With HSE06 hybrid DFT, we obtain for SrCuZnGa2 in I-4m2 (remark: without LO-TO splitting) a top optical phonon of 196 cm-1.

Calculations on V<sub>5</sub>Ru in Cmmm, orthorhombic with PET-OMAD-S (machine-learned potential) (remark: without LO-TO splitting) yield a top optical phonon of 305 cm-1.

With r2SCAN+D3(BJ), we obtain for ordered As<sub>2</sub>Se<sub>1.5</sub>Te<sub>1.5</sub> in Cm, monoclinic (-1% biaxial strain in the (100) plane) (remark: without LO-TO splitting) a top optical phonon of 237 cm-1.

With DFT (PBEsol), we obtain for Ti6InSb2 in P-62m (remark: without LO-TO splitting) a top optical phonon of 311 cm-1.

With PET-MAD-S 1.6 (machine-learned potential), we obtain for NaIrS2 in P-3m1 (remark: without LO-TO splitting) a top optical phonon of 335 cm-1.

With r2SCAN meta-GGA, we obtain for In2Al3N5 in I-4m2 (on the lattice of In2Ga3N5) (remark: without LO-TO splitting) a top optical phonon of 729 cm-1.

With optPBE-vdW, we obtain for δ-Ni<sub>2</sub>Al<sub>3</sub> (remark: without LO-TO splitting) a top optical phonon of 361 cm-1.

Calculations on MgTe in R3m, rhombohedral with DFT (PBEsol) (remark: doubtful: two programs disagree under PBEsol; without LO-TO splitting) yield a top optical phonon of 270 cm-1.

Calculations on B2 MnPd in Pm-3m, cubic with MACE-MPA-0 (machine-learned potential) (remark: not the ground state; without LO-TO splitting) yield a top optical phonon of 184 cm-1.

With DFT (PBEsol), we obtain for MgAuAgIn in F-43m, cubic (remark: without LO-TO splitting) a top optical phonon of 209 cm-1.

With r2SCAN meta-GGA, we obtain for VMoF6 in R-3 (remark: without LO-TO splitting) a top optical phonon of 528 cm-1.

Calculations on LiSO<sub>3</sub>F in C2/m, monoclinic (-0.75% biaxial strain in the (001) plane) with HSE06+D3(BJ) (remark: without LO-TO splitting) yield a top optical phonon of 1371 cm-1.

Calculations on RhCuAl<sub>6</sub> in Fm-3m, cubic with PET-OMAD-S (machine-learned potential) (remark: without LO-TO splitting) yield a top optical phonon of 403 cm-1.

Calculations on MoRuIrO<sub>6</sub> in P3m1, trigonal with r2SCAN meta-GGA (remark: without LO-TO splitting) yield a top optical phonon of 622 cm-1.

With HSE06 hybrid DFT, we obtain for BaSrBiTaO<sub>6</sub> in Cm, monoclinic (remark: without LO-TO splitting) a top optical phonon of 781 cm-1.

With r2SCAN meta-GGA, we obtain for Sn<sub>5</sub>SSe<sub>2</sub>Te<sub>2</sub> in R3m, rhombohedral (on the lattice of Pb5SSe2Te2) (remark: without LO-TO splitting) a top optical phonon of 189 cm-1.